Simulation summary

Task: estimate the DD-PBE0 on HSE06 geometries result for a vacancy of N next to interstitial H in h-BN (P63/mmc) (at the measured lattice, charge -1, spin 1/2, about Cs symmetry, nucleus: B with 3 N at 1.42 to 1.46 Å, 2.62 Å from the atom with the most spin, mean of 2 alike).
Answer: isotropic component of the boron-11 hyperfine interaction 1.53 MHz, ¹¹B anisotropic hyperfine constant b (A∥ = a + 2b) 1.11 MHz, e²qQ/h for ¹¹B 3.62 MHz and atomic spin population (Voronoi partitioning) 0.018 electrons